polar Pca2₁ phase of Hf0.5Zr0.5O2 with 6.25 cat.% Ti, (001) film at -2% biaxial strain, one quasi-random Hf15Zr15Ti2O64 cell, single domain, axis 1 the long one and 3 along the polarization as counted from fluorite
functional: r2SCAN meta-GGA
remark: not checked against measurements
piezoelectric constant e33: -0.75 C/m²
piezoelectric constant e31: -1.43 C/m²
piezoelectric constant e32: -1.89 C/m²
piezoelectric constant e15: -0.18 C/m²
piezoelectric constant e24: 0.87 C/m²

α-Al2O3 [R-3c], oxygen vacancy defect neighboring an oxygen vacancy defect (Vac_{O}–Vac_{O}), in its lowest form at each charge
functional: HSE06 hybrid DFT
remark: not checked against measurements
transition level above valence band (+2/+1): 3.75 eV
pressure coefficient of the transition level's height above the valence band (+2/+1): -20 meV/GPa
pressure coefficient of the transition level's depth below the conduction band (+2/+1): 71 meV/GPa

(011) twin boundary containing interstitial O atoms in TiSi2 (Strukturbericht C54), 0.88 solute atoms per nm², with a the shortest axis and c the longest
functional: r²SCAN + Landauer transport
remark: this method missed its lab check on pure metals' clean boundaries
specific resistance added to the clean boundary's: 0.214 fΩ m²
specific resistance: 1.04 fΩ m²
mean electron reflection probability: 38.8 %
Landauer conductance per area: 0.3743 ×10¹⁵ S/m²

Rh [Fm-3m], substitutional manganese impurity (Mn_{Rh})
functional: RPBE + defect scattering theory
remark: the functionals differ widely
residual resistivity in the dilute limit: 1.87 μΩ cm per at.%

AlN(0001) with 75% of the surface Al atoms bearing NH2 and 25% bearing NH3, reaction N-H* + HfCp2Me2 → N-Hf(C5H5)Me2* + CpH (HfCp2Me2 = bis(cyclopentadienyl)dimethylhafnium), 1.00 nm² cell
functional: r²SCAN+rVV10
remark: not checked against measurements; other bonds change too; the polar slab has an unscreened field
reaction energy (from the separated reactants to the adsorbed products): -0.20 eV
reaction energy (from the separated reactants to the separated products): 0.24 eV
desorption energy of the gaseous product: 0.44 eV

(10-14) facet of NiCl2, top Ni atom (originally bonded to 5 Cl) carrying 1 SMe2, 1.44 nm² cell
functional: r²SCAN+rVV10
Bader charge of the Ni atom: 1.07 e
total Bader charge of the ligands: 0.18 e
outward displacement of the Ni atom: 0.25 Å
length of the Ni atom's shortest bond to the surface: 2.36 Å
number of the Ni atom's remaining bonds to the surface: 5

GaN, hydrogen interstitial neighboring a substitutional iron impurity at the gallium site (H_{i}–Fe_{Ga}), charge +1, C3v symmetry, local vibrational mode: the highest of 3, mainly a stretch of N-H
functional: r2SCAN meta-GGA
share of the mode's kinetic energy (on the defect's H): 0.94
share of the mode's kinetic energy (on an N 1.02 Å from the defect's H): 0.06
angle of the motion from the c axis (for the defect's H): 0 degrees

Sc-doped monoclinic ZrO2 (P21/c) with Sc on 6.25% of cation sites and charge-compensating vacancies on 1.56% of O sites, clamped to the polar phase's (001) plane at -1% biaxial strain, in its own lowest orientation, one quasi-random Zr30Sc2O63 cell
functional: r2SCAN meta-GGA
remark: not checked against measurements
shortest edge of the pseudocubic cell: 5.020 Å
middle edge of the pseudocubic cell: 5.223 Å
longest edge of the pseudocubic cell: 5.354 Å

Mg2Ni3Si [R-3m], (11-20) top surface, current in that plane and perpendicular to [1-10-1], single crystal with fully diffuse surfaces
functional: r²SCAN + a Boltzmann size-effect model
remark: not checked against measurements; its bulk resistivity comes from a calculation that missed its lab check
square-wire resistivity at 295 K (5 nm wide): 72.4 μΩ cm
square-wire resistivity at 295 K (10 nm wide): 44.3 μΩ cm
square-wire resistivity at 295 K (20 nm wide): 30.2 μΩ cm

bare NiSi (010) substrate (Pnma axes, b < a, c), Ti atom (in Cl3Ti; bonded to 3 Cl, and to 3 Si and 4 Ni of the surface) of reacted TiCl4 (split into Cl3Ti (on Ni and Si) and Cl (on Si)), coverage 0.89 per nm²
functional: PBEsol ΔSCF on r²SCAN+rVV10 geometries
remark: its lab check passed, but had no case like this; the thin slab distorts; the surface is metastable, as it has a lower form; its calibration, in a metal, may not carry over; other products may be lower; less sure for a transition metal in a compound
core-level Ti 2p3/2 binding energy (from the Fermi level, calibrated to one measured line): 454.50 eV

fluorinated monoclinic HfO2(-111), with 18.3 F per nm², surface Hf atom (bonded to 3 O and 4 F, and to S of the adsorbate; 2.1 Å below the adsorbate-free surface's top heavy atom) beside intact adsorbed EtSH, coverage 0.76 per nm²
functional: r²SCAN ΔSCF on r²SCAN+rVV10 geometries
remark: its lab check passed, but had no case like this; the surface is metastable, as it has a lower form; a bond of the surface opens; less sure for a transition metal in a compound
core-level Hf 4f7/2 binding-energy shift (relative to the substrate's own line): 0.84 eV
initial-state part of the Hf 4f7/2 shift (relative to the substrate's own line): 0.76 eV
final-state (screening) part of the Hf 4f7/2 shift (relative to the substrate's own line): 0.08 eV

amorphous In-Zn oxide (In:Zn = 1:1), O atom (bonded to 3 In and 1 Zn at 2.01 to 2.32 Å), defect-free, quenched sample 1
functional: HSE06 on r²SCAN geometries
remark: such values missed their lab check; a learned potential made the glass
quadrupole coupling C_Q of ¹⁷O: 2.95 MHz

ZnGaInO4 [P2/m], substitutional sulfur impurity at the oxygen site (S_{O}), Ga and Zn ordered in rows, charge +3, spin 1/2, on the O site with 3 In and 1 Zn at a mean 2.12 Å, about C1 symmetry, nucleus: O with 1 S at 1.63 Å, 1 Ga at 1.98 Å and 1 Zn at 2.19 Å, 1.63 Å from the atom with the most spin
functional: HSE06 hybrid DFT
remark: this charge is never the stable one
principal ¹⁷O hyperfine value (smallest in size): 4.04 MHz
principal ¹⁷O hyperfine value (middle in size): 6.26 MHz
principal ¹⁷O hyperfine value (largest in size): -36.6 MHz
core-polarization part of the isotropic ¹⁷O hyperfine coupling: 10.3 MHz

V_O in amorphous In-Zn-O (In:Zn = 2:1 at. ratio), 168-atom sample no. 1
functional: r2SCAN meta-GGA
remark: a learned potential made the glass; not checked against measurements; the RPA puts such levels lower in energy
transition level below conduction band (+2/0, between each charge's most stable site): -0.52 eV

model native oxide of Cu: Cu2O(100), bridging OH coverage 5.6 per nm², reaction Ru(tmm)(CO)3 → Ru(tmm)(CO)2* + CO (Ru(tmm)(CO)3 = tricarbonyl(trimethylenemethane)ruthenium) at a full inhibitor layer of butanethiol (bound by BuSH + OH* → C4H9S* + H2O; 5.6 per nm²), less one molecule per cell,, 1.43 nm² cell
functional: optB88-vdW//r²SCAN+rVV10
remark: not checked against measurements; from a constrained structure, not a true saddle
transition-state energy (relative to the separated reactants): 3.31 eV
activation barrier (from the adsorbed state): 4.06 eV
shift of the transition-state energy by the inhibitor (inhibited less uninhibited surface, each at its best site): 2.65 eV

Si(001)-(2×1):H surface with SB steps of the rebonded type, bare only at the reaction site, reaction CH3* + H* → CH4(g) (recombinative desorption) at two neighbouring rebonded atoms at a step's foot (Ge-CH3 and Ge-H), 4.73 nm² cell
functional: transition-state theory on HSE06-D3(BJ)//r²SCAN+rVV10 with a ωB97M-V cluster correction
remark: r2SCAN+rVV10 missed its lab check on barriers; a state with two lone dangling bonds may have a lower, spin-polarized form
log10 of the rate constant of crossing the barrier in s⁻¹ (400 °C): -7.5
log10 of the rate constant of crossing the barrier in s⁻¹ (600 °C): -2.7
log10 of the rate constant of crossing the barrier in s⁻¹ (800 °C): 0.2
log10 of the rate constant of crossing the barrier in s⁻¹ (1000 °C): 2.3